First-principles data

formula & space group & functional & result \\
\hline
Ra2SrMoO6 & R-3 & r2SCAN & crystallographic density D_x 7.44 g/cm³; cohesive energy 5.56 eV atom⁻¹ \\
CuGaSi₂P₄ & I-42m, tetragonal & r²SCAN+rVV10 & crystallographic density D_x 3.57 g/cm³; energy relative to competing phases 12 meV/atom; cohesive energy 4.19 eV atom⁻¹ \\